formula; case; functional; ⟨Na–O⟩ [Å]; closest intermolecular H···H contact [Å]; shortest non-bonded F...H distance between molecules [Å]; shortest non-bonded O...H distance between molecules [Å]; shortest non-bonded Na...F distance between molecules [Å]
solid Na(C10H20O5)(hfac) (C10H20O5 has SMILES C1COCCOCCOCCOCCO1); molecular crystal, space group P-1, 2 formula units per primitive cell, an ordered model of a disordered crystal; rev-vdW-DF2; 2.471; 2.08; 2.42; 2.51; 3.54